Calculated properties

Within r2SCAN+rVV10, rhombohedral FrAtBr2 (No. 166) is found to have a distance to the next valence band of 0.26 eV.